- uncovered (110) surface of GeO2 with the rutile structure, ordered monolayer of the carboxylic acid C7H6O2 (R-COOH → RCOO* + H*, R = phenyl, H* on a surface anion), molecular coverage 3.74 nm⁻², 2 per periodic cell: rev-vdW-DF2 (remark: this kind of calculation missed its lab check; sensitive to the slab's thickness) d_SAM (top uncoated-surface atom to top adsorbate atom, excl. H) 5.4 Å
- pristine (110) facet of Mo, ordered monolayer of the alcohol C8H18O (R-OH → RO* + ½ H2, R = octyl), molecular coverage 3.58 nm⁻², 1 per periodic cell: rev-vdW-DF2 (remark: this kind of calculation missed its lab check) d_SAM (top uncoated-surface atom to top adsorbate atom, excl. H) 8.3 Å
- uncovered (110) surface of TiO2 with the rutile structure, ordered monolayer of the sulfonic acid C18H38O3S (R-SO3H → RSO3* + H*, R = octadecyl, H* on a surface anion), molecular coverage 2.61 nm⁻², 1 per periodic cell: rev-vdW-DF2 (remark: this kind of calculation missed its lab check; sensitive to the slab's thickness) d_SAM (top uncoated-surface atom to top adsorbate atom, excl. H) 12.8 Å
- pristine (0001) facet of Co, ordered monolayer of the thiol C12H26S (R-SH → RS* + ½ H2, R = dodecyl), molecular coverage 4.76 nm⁻², 1 per periodic cell: rev-vdW-DF2 (remark: this kind of calculation missed its lab check) d_SAM (top uncoated-surface atom to top adsorbate atom, excl. H) 14.2 Å
- hydroxylated rutile SnO2(110), with 4.7 terminal OH and 4.7 bridging OH per nm², ordered monolayer of the silanetriol C6H8O3Si (O-H* + R-Si(OH)3 → O-Si(OH)2R* + H2O, R = phenyl), 3.11 molecules per nm², 2 per cell: rev-vdW-DF2 (remark: this kind of calculation missed its lab check; sensitive to the slab's thickness; the silanes aren't cross-linked; includes a rearrangement of the surface) d_SAM (top uncoated-surface atom to top adsorbate atom, excl. H) 4.6 Å
- pristine (111) facet of Pt, ordered monolayer of the carboxylic acid C5H10O2 (R-COOH → RCOO* + ½ H2, R = butyl), molecular coverage 5 nm⁻², 1 per periodic cell: rev-vdW-DF2 (remark: this kind of calculation missed its lab check) d_SAM (top uncoated-surface atom to top adsorbate atom, excl. H) 7.3 Å
- pristine (110) facet of Cu, ordered monolayer of the thiol C12H26S (R-SH → RS* + ½ H2, R = dodecyl), molecular coverage 5.58 nm⁻², 1 per periodic cell: rev-vdW-DF2 (remark: this kind of calculation missed its lab check; without the metal adatoms that real thiolates bind) d_SAM (top uncoated-surface atom to top adsorbate atom, excl. H) 16.4 Å
- pristine (111) facet of Ir, ordered monolayer of the phosphonic acid C6H7O3P (R-PO(OH)2 → RPO3H* + ½ H2, R = phenyl), molecular coverage 3.93 nm⁻², 2 per periodic cell: rev-vdW-DF2 (remark: this kind of calculation missed its lab check) d_SAM (top uncoated-surface atom to top adsorbate atom, excl. H) 6.9 Å
- pristine (111) facet of Ag, ordered monolayer of the phosphonic acid C12H11O3P (R-PO(OH)2 → RPO3H* + ½ H2, R = biphenyl-4-yl), molecular coverage 3.47 nm⁻², 1 per periodic cell: rev-vdW-DF2 (remark: this kind of calculation missed its lab check) d_SAM (top uncoated-surface atom to top adsorbate atom, excl. H) 10.3 Å
- pristine (111) facet of Al, ordered monolayer of the carboxylic acid C11H5F17O2 (R-COOH → RCOO* + ½ H2, R = 1H,1H,2H,2H-perfluorodecyl), molecular coverage 2.42 nm⁻², 1 per periodic cell: rev-vdW-DF2 (remark: this kind of calculation missed its lab check) d_SAM (top uncoated-surface atom to top adsorbate atom, excl. H) 12.1 Å
- bare Nb(110), ordered monolayer of the thiol C12H26S (R-SH → RS* + ½ H2, R = dodecyl), 4.34 molecules per nm², 1 per cell: rev-vdW-DF2 (remark: this kind of calculation missed its lab check) d_SAM (top uncoated-surface atom to top adsorbate atom, excl. H) 14.3 Å
- adsorbate-free θ-phase TaN(0001) with Ta as the top layer, ordered monolayer of the phosphonic acid C10H6F17O3P (R-PO(OH)2 → RPO3H* + ½ H2, R = 1H,1H,2H,2H-perfluorodecyl), molecular coverage 2.69 nm⁻², 1 per periodic cell: rev-vdW-DF2 (remark: this kind of calculation missed its lab check; a packing that reacted further is lower, so the layer may not last) d_SAM (top uncoated-surface atom to top adsorbate atom, excl. H) 12.6 Å
- pristine (111) facet of Rh, ordered monolayer of the amine C6H7N (R-NH2 → RNH2*, R = phenyl), molecular coverage 4.02 nm⁻², 2 per periodic cell: rev-vdW-DF2 (remark: this kind of calculation missed its lab check) d_SAM (top uncoated-surface atom to top adsorbate atom, excl. H) 5.3 Å
- bare AlN(10-10), ordered monolayer of the phosphonic acid C11H23O3P (R-PO(OH)2 → RPO3H* + H*, R = undec-10-enyl, H* on a surface anion), 3.24 molecules per nm², 1 per cell: rev-vdW-DF2 (remark: this kind of calculation missed its lab check; protons moved, so the layer isn't quite the equation's product) d_SAM (top uncoated-surface atom to top adsorbate atom, excl. H) 11.0 Å
- pristine (110) facet of Ta, ordered monolayer of the alkyne C14H26 (R-C≡CH → RCC* + ½ H2, R = dodecyl), molecular coverage 5.21 nm⁻², 2 per periodic cell: rev-vdW-DF2 (remark: this kind of calculation missed its lab check) d_SAM (top uncoated-surface atom to top adsorbate atom, excl. H) 16.1 Å
- pristine (110) face of RuAl, ordered monolayer of the alcohol C10H5F17O (R-OH → RO* + ½ H2, R = 1H,1H,2H,2H-perfluorodecyl), molecular coverage 2.28 nm⁻², 2 per periodic cell: rev-vdW-DF2 (remark: this kind of calculation missed its lab check; r2SCAN+rVV10's magnetism here may be an artefact) d_SAM (top uncoated-surface atom to top adsorbate atom, excl. H) 10.4 Å